Calculated properties

With SevenNet-0 (machine-learned potential), we obtain for cubic Ta6InSn (Pm-3, #200) (remark: doubtful: the cell and its end members may not have kept one structure) a mixing energy relative to Ta3Sn and Ta3In in the Pm-3n structure of -2.459 meV atom⁻¹.